First-principles data

We ran GLLB-SC on Mg2SnGeN4 (Pc) and found that its m_e* is 0.25 m₀.

When ZnO (F-43m) (+5.4% shear strain between [001] and [110]) is calculated with DFT (LDA), the m_e* is 0.12 m₀. When unstrained ZnO (P63mc) is measured, the electron mass is 0.24 m_e (298 K).

We ran DFT (r2SCAN) on ZrSiC2 (R3m) and found that its m_e* is 0.52 m₀.

When ZnCd2MgS4 (Cm, monoclinic) (at the lattice parameters of MgCd2ZnSe4) is calculated with DFT (r2SCAN), the m_e* is 0.18 m₀.

When InAl2B3N6 (Amm2) is calculated with PBE+D3(BJ), the m_e* is 0.46 m₀.

When SnTiS4 (I-4m2, tetragonal) is calculated with DFT-PBE, the m_e* is 0.58 m₀.

We ran DFT-PBEsol on Ruddlesden–Popper Zr2Ba3O7 ([110]–[001] shear strain: +4.5%) and found that its m_e* is 0.52 m₀.

We ran PBE+D3(BJ) on CdMgZn2Se4 (P-42m) (+0.8% biaxial strain in the (110) plane) and found that its m_e* is 0.11 m₀.

When LuScSi2O7 (C2) is calculated with DFT (r2SCAN), the m_e* is 2.17 m₀.

We ran LDA (VWN) on ZnSnO2 (P4mm, tetragonal) (remark: doubtful) and found that its m_e* is 0.34 m₀.

We ran r2SCAN+rVV10 on GeSn3Zn2O6 (P4mm, tetragonal) (remark: doubtful) and found that its m_e* is 1.53 m₀.

When ZrHf3O8 (P-42m, tetragonal) is calculated with DFT (r2SCAN), the m_e* is 0.94 m₀.

We ran mBJ on Sn2CaSrO6 (P4/mmm, tetragonal) (at the lattice parameters of SrPbSn2O6) and found that its m_e* is 0.28 m₀.

We ran GLLB-SC on SnSi5Ge6 (Pm, monoclinic) (remark: doubtful) and found that its m_e* is 0.28 m₀.

When InScN2 (P3m1) is calculated with DFT (LDA), the m_e* is 0.22 m₀.

We ran DFT-PBE on Ti2SiN4 (I-42d, tetragonal) and found that its m_e* is 0.95 m₀.

When AlGaInSb3 (Pmm2, orthorhombic) is calculated with SCAN (remark: doubtful: the gap is so narrow that the bands may be inverted), the m_e* is 0.02 m₀.

When In3AlN4 (Pm) (+1.5% biaxial strain in the (100) plane) is calculated with DFT (r2SCAN), the m_e* is 0.10 m₀.

We ran DFT (r2SCAN) on Li2CdSiTe4 (I-4) (+4.5% shear strain between [100] and [001]) (remark: doubtful) and found that its m_e* is 0.63 m₀.

When Al2InSc2N5 (R-3m, rhombohedral) is calculated with DFT-PBE, the m_e* is 0.54 m₀.

When wurtzite CdTe (P63mc) is calculated with DFT-PBEsol, the m_e* is 0.05 m₀. Experimentally, CdTe (zincblende, F-43m) has an electron mass of 0.11 m_e (300 K).

When B1 silver monochloride (uniaxially strained by +1.5% along [110], zero transverse strain) is calculated with DFT-PBEsol, the m_e* is 0.25 m₀. Experimentally, unstrained AgCl (Fm-3m) has an electron mass of 0.43 m_e.

We ran optB88-vdW on MgZnO2 (P-4m2) and found that its m_e* is 0.26 m₀.

We ran PW91 on InBN2 (P3m1, trigonal) and found that its m_e* is 0.16 m₀.

We ran rVV10 on stannous selenide (Cmcm, orthorhombic) (uniaxially strained by -1.5% along [100], zero transverse strain) and found that its m_e* is 0.23 m₀.

We ran SCC-DFTB (tight binding) on hexagonal diamond elemental silicon (+4.5% biaxial strain parallel to (0001)) and found that its m_e* is 0.05 m₀. Experimentally, unstrained Si (phase not stated) has an electron mass of 0.19 m_e (smallest effective mass).

We ran DFT-PBEsol on GaAl6N7 (R3m) (at 20 GPa) and found that its m_e* is 0.38 m₀.

When zirconium(IV) silicate (F-43m, cubic) is calculated with DFT-PBE, the m_e* is 0.67 m₀.

When delafossite copper tantalum nitride (-1.6% biaxial strain parallel to (10-10)) is calculated with DFT-PBE (remark: doubtful), the m_e* is 0.38 m₀.

When Bi2AuAgK4 (C2/m, monoclinic) (-0.5% biaxial strain parallel to (100)) is calculated with LAK, the m_e* is 0.23 m₀.

When LuScO3 (P-3m1, trigonal) is calculated with DFT-PBEsol, the m_e* is 1.13 m₀.

We ran DFT-PBE on HfSi3O8 (C2/m, monoclinic) and found that its m_e* is 0.76 m₀.